Calculations on the mercury platinum iodide HgPt2I6 (Pc, no. 7) with r2SCAN+rVV10 yield a density of 6.89 g/cm³ and a cohesive energy of 2.59 eV/atom.

Calculations on the vanadium silicide V2Si (Pnma, no. 62) with r²SCAN yield a density of 5.47 g/cm³, a cohesive energy of 5.21 eV/atom and a states at Fermi level of 0.44 per eV per atom. Measurements on V2Si (phase not stated) find a density of 5.48 g/cm³ (288 to 298 K).

Calculations on the radium strontium zirconium oxide RaSrZrO4 (C2/m, no. 12) with r²SCAN yield a density of 6.66 g/cm³ and a cohesive energy of 6.20 eV/atom.

With r²SCAN, we obtain for rubidium perchlorate (RbClO4) (P2_1/m, no. 11) a density of 3.04 g/cm³, an energy above competing phases of 44 meV/atom and a cohesive energy of 2.92 eV/atom. When RbClO4 (orthorhombic, Pnma) is measured, the density is 3.014 g/cm³ (single crystal).